O_As near the Al2O3/As-terminated In0.5Ga0.5As(001) interface, 4.4 Å deep in In0.5Ga0.5As, measured from interface 1 (upper As-terminated (001) face of In0.5Ga0.5As against Al2O3), 2 Ga + 2 In neighbours
functional: HISS
remark: one site in one model; shallow levels aren't counted; includes a wider rearrangement of the stack
stable defect charge at E_F − E_V = 0, with E_V that of In0.5Ga0.5As: 1 e
stable defect charge state at E_F = E_C of In0.5Ga0.5As: -1 e